Calculated properties

At the PBEsol on HSE06 geometries level, an Y_{Al}-C_{N} pair in 2H-AlN (charge 0, spin 1/2, about C3v symmetry, nucleus: Al with 3 N at 1.88 to 1.89 Å and 1 C at 1.94 Å, 1.94 Å from the atom with the most spin, mean of 3 alike) shows a quadrupole coupling eQVzz/h of ²⁷Al of -3.01 MHz and a net spin on the atom (in its Voronoi cell) of 0.008 electrons.